First-principles data

## ZrSi2 in Cmcm, 0.2 at.% excess Si
PBEsol + transition-state theory with r2SCAN vibrations results
remark: the same calculation in r2SCAN missed its lab check on diffusion in compounds; a lower path may exist
Arrhenius activation energy of the b-axis mass-transport diffusion coefficient of complete formula units (not a tracer coefficient) at 300 °C: 5.34 eV
log10 D_b of whole formula units (D_b in cm²/s, net transport along b, not tracer) at 100 °C: -74.8
log10 D_b of whole formula units (D_b in cm²/s, net transport along b, not tracer) at 300 °C: -49.6
log10 D_b of whole formula units (D_b in cm²/s, net transport along b, not tracer) at 400 °C: -42.6

## reaction cymene* + O* → cyclo[C(C(CH3)2)CHCHC(CH3)CHCH]* + OH* on Ru(0001), cymene: p-cymene
optB88-vdW//rev-vdW-DF2 results
remark: not checked against measurements
ΔE of reaction with adsorbates at infinite separation: 0.12 eV

## a-SiO2 with a surface OH coverage of 4.1 per nm², reaction O-[C8H11O2Si]* + Hf(NMe2)4 → O-Hf(NMe2)3* + [C8H11O2Si]NMe2 (Hf(NMe2)4 = tetrakis(dimethylamido)hafnium) at a full inhibitor layer of trimethoxy(phenyl)silane (bound by SiPh(OMe)3 + H* → SiC8H11O2* + CH4O; 2.1 per nm²), less one molecule per cell,, 1.45 nm² cell
HSE06-D3(BJ)//r2SCAN+rVV10 results
remark: not checked against measurements; from a constrained structure, not a true saddle; one patch of a glass that a learned potential made; the reference layer relaxed to a lower form; the slab has a lower form
apparent barrier (transition state vs. separated reactants): 0.21 eV
barrier height measured from the adsorbed state: 1.35 eV

## silicon (100) surface, initially bare with p(2×2) buckled dimers, after adsorption of 1.7 × 10¹⁴ HBr molecules/cm², reaction HBr(g) → HBr(surface, split or whole), 1.18 nm² cell
RPBE//r2SCAN+rVV10 results
remark: r2SCAN+rVV10 missed its lab check on metals
average reaction energy from zero to this coverage: -2.40 eV
mean energy change of the reaction on going from 0.8 nm⁻² to this coverage: -2.43 eV

## splitting of CH2CHCHCCHCH* into co-products CHCHCCHCH* and CH2* on the (111) face of copper
harmonic transition-state theory on r2SCAN+rVV10//rev-vdW-DF2 results
remark: the same calculation in rev-vdW-DF2 missed its lab check on barriers; the saddle has no imaginary mode on a rigid slab
log₁₀ of the forward rate constant k_f (s⁻¹) at 200 °C: -1.2
log₁₀ of the forward rate constant k_f (s⁻¹) at 300 °C: 1.3
log₁₀ of the forward rate constant k_f (s⁻¹) at 400 °C: 3.1
log10 of the reverse rate constant in s⁻¹ at 300 °C, per site at unit coverages: 10.3

## coherently strained Fe on Cu(110)
DFT (PBEsol) results
remark: the same calculation in r2SCAN+rVV10 missed its lab check on wetting
layer 1 addition energy per atom, relative to the equilibrium bulk metal (negative: wets): 0.89 eV
energy change per atom on transferring metal from its unstrained bulk to monolayer 2: 0.02 eV
energy change per atom on transferring metal from its unstrained bulk to monolayer 3: 0.15 eV
change in surface free energy from the first ML at 0 K, with the metal chemical potential set to the bulk metal: 1.58 J/m^2
binding energy per atom of the first monolayer relative to free atoms (positive = bound): 4.77 eV
energy per atom to bury the first monolayer beneath the top substrate layer: -0.32 eV

## CoSi2 in Fm-3m, fluorite-type structure, under a constant hydrostatic pressure of 4 GPa, in tension along [111], other stresses relaxed, stress and strain counted from the hydrostatic state
DFT (r2SCAN) results
remark: the structure may change to another form before the highest stress
dilatation at 22.5% applied strain in tension: 9.9 %

## dissociative electron capture by gaseous RhH(CO)2 to form the RhH(CO)⁻ anion and neutral CO
r2SCAN-D4//ωB97X-D3(BJ) results
remark: not checked against measurements
E_th (thermochemical, 0 K): 0.63 eV

## polar Pca2₁ Hf0.5Zr0.5O2 containing Yb on 12.5% of cation sites together with compensating O-site vacancies on 3.12% of O sites, stress-free, one quasi-random Hf14Zr14Yb4O62 cell
r2SCAN+rVV10 results
cell volume divided by the number of cation sites: 34.01 Å³
average anion off-centring along the polar direction, relative to the fluorite sites: 0.235 Å

## gas-phase DI process e⁻ + Ta(CF3)Cl4 → 2e⁻ + TaCl4⁺ + CF3
ωB97M-V//ωB97X-D3(BJ) results
remark: not checked against measurements
E_th (thermochemical, 0 K): 9.37 eV

## V_O in amorphous In-Ga-O (In:Ga = 2:1 at. ratio), mean over 5 sites with 1 In + 2 Ga around the O site
hybrid DFT (HSE06) results
remark: a learned potential made the glass; probably too shallow; leaves out levels buried in the valence band; some of its traps are shallow in r2SCAN, and may ionise in a larger cell
occupied Kohn–Sham defect level relative to the CBM, q = 0: -1.07 eV

## hexagonal wurtzite GaN(0001) slab between the Ti-terminated (111) surfaces of two TiN electrodes shorted together, 8 cation planes thick, rock-salt TiN strained to fit the film, abrupt single-domain model
r2SCAN+rVV10 results
remark: not checked against measurements; the electrode is strained by up to 6.6%; carriers spilled into the film in r2SCAN+rVV10, so barriers and fields reflect a pinned band edge, not the interface
normal component of the electric field within the film (negative if directed against the polarisation): 4.4 MV/cm

## self-trapped holes (a peroxide at charge +2) in amorphous In2O3, on atoms within a few Å of an O site at the top of the valence band, originally bonded to In at 2.06 Å, In at 2.10 Å, In at 2.12 Å
hybrid DFT (HSE06) results
remark: a learned potential made the glass; not checked against measurements, and a related check on crystals missed; a single hole may be bound too weakly; one site in one model; includes a lasting rearrangement of the glass
effective correlation energy U_eff: -0.01 eV

## monoclinic HfO2 in P21/c, P(O), on the O site with 3 Hf neighbours at a mean 2.08 Å, net spin 1 μB at charge 0 and 0 μB at charge -1
HISS + one-dimensional multiphonon theory with HSE06 coupling results
remark: one charge is never the lowest (negative U); such values missed their lab check badly, and real capture can be far faster
direct NMP electron capture cross section, 300 K, charge state 0: 1.4e-21 cm²

## short-circuited SrVO3/PbTiO3/SrVO3 (001) capacitor with a tetragonal P4mm film and VO2-terminated electrodes, 17 cation planes thick, ending in PbO, cubic perovskite SrVO3 strained to fit the film, abrupt single-domain model
RPBE on r2SCAN+rVV10 geometries results
remark: the same calculation in HSE06 missed its lab check; carriers spilled into the film in r2SCAN+rVV10, so barriers and fields reflect a pinned band edge, not the interface
conduction-band offset from the electrode Fermi level (P away from the interface): 0.60 eV
electron SBH at the interface on the head side of the polarization vector: -0.40 eV
p-type SBH (polarization away from the interface): 1.13 eV
Schottky barrier for holes Φ_Bp (P toward the contact): 2.14 eV

## H_i in a-Ga-Zn-O (Ga:Zn = 1:5), 150-atom sample no. 4
HISS results
remark: a learned potential made the glass; not checked against measurements
level depth E_C − ε(+1/-1) with each charge at its own most stable site (charge -1 limited to the hydride form): -0.10 eV
(+1/-1) charge transition level below the conduction band minimum, between the most stable site of each charge state: -0.10 eV